Relaxed structures from a DFT study of an ordered monolayer of the phosphonic acid C4H11O3P (R-PO(OH)2 → RPO3H* + H*, R = butyl, H* on a surface anion) on bare wurtzite ZnO(10-10)

They can include metastable forms, forms that only their symmetry keeps from distorting, and reference structures, such as a clean host or a free molecule. Many lattices were held, and may come from another functional. Learned potentials proposed many of the starting structures, and made any amorphous part.

A slab (8 C, 22 H, 30 O, 2 P and 24 Zn atoms), relaxed in rev-vdW-DF2 with the first 24 atoms held:
86
Lattice="-6.4513 5.1962 0 -3.2257 -5.1962 0 0 0 36" pbc="T T F"
O -4.84 -3.225 1
O -8.066 1.972 1
O -4.84 1.972 1
Zn -8.07 0.163 1.344
Zn -4.844 0.163 1.344
Zn -1.618 0.163 1.344
Zn -3.227 -2.618 1.815
Zn -6.453 2.578 1.815
Zn -3.227 2.578 1.815
O -6.457 -0.655 1.964
O -3.231 -0.655 1.964
O -6.457 4.541 1.964
O -3.223 -3.256 3.765
O -6.449 1.941 3.765
O -3.223 1.941 3.765
Zn -6.452 -0.017 3.878
Zn -3.227 -0.017 3.878
Zn -6.452 5.179 3.878
Zn -4.836 -2.64 4.675
Zn -8.061 2.556 4.675
Zn -4.836 2.556 4.675
O -8.065 -0.666 4.758
O -4.839 -0.666 4.758
O -1.613 -0.666 4.758
O -4.86 -3.246 6.599
Zn -8.068 -0.024 6.645
Zn -4.839 -0.026 6.637
Zn -1.598 -0.033 6.644
O -8.054 1.959 6.609
O -4.837 1.952 6.589
Zn -3.238 -2.655 7.572
O -3.223 -0.662 7.579
O -6.45 -0.648 7.598
Zn -6.427 2.536 7.618
Zn -3.248 2.555 7.613
O -6.443 4.532 7.614
Zn -3.188 0.064 9.401
O -3.278 -3.297 9.455
Zn -6.453 -0.019 9.454
O -6.404 1.941 9.512
O -3.298 2.014 9.514
Zn -6.463 5.111 9.503
O -4.795 -0.666 10.359
O -1.654 -0.728 10.376
Zn -8.089 2.491 10.422
Zn -4.848 -2.681 10.471
O -8.03 -0.714 10.457
Zn -4.917 2.483 10.838
H -4.658 -0.238 11.254
H -8.09 -0.148 11.294
H -1.764 -0.462 11.46
O -8.227 1.336 12.044
O -4.165 1.147 12.221
O -5.157 -2.826 12.361
O -6.322 2.961 12.371
O -2.06 -0.179 12.725
P -2.738 1.177 12.917
P -7.204 1.92 13.064
H -5.399 0.782 13.186
O -6.304 0.74 13.646
H -2.543 -2.115 14.056
C -1.705 -2.699 14.471
H -4.284 3.198 14.524
H -5.796 -1.609 14.606
C -2.97 1.469 14.684
H -8.576 1.578 14.922
C -6.564 -2.28 15.024
H -3.734 0.757 15.049
H -7.016 4.239 15.017
H -2.015 1.191 15.163
C -7.377 3.314 15.502
H -6.483 2.755 15.835
H -2.727 -1.062 16.37
H -7.878 -0.227 16.403
C -6.68 -2.044 16.531
H -6.131 0.065 16.489
C -1.792 -1.538 16.717
C -6.942 -0.576 16.87
H -4.261 2.517 16.946
H -5.746 -2.378 17.023
H -2.096 -2.476 17.22
H -0.791 0.329 17.24
C -1.084 -0.623 17.715
H -7.026 -0.418 17.956
H -6.618 4.103 18.104
H -1.73 -0.383 18.573
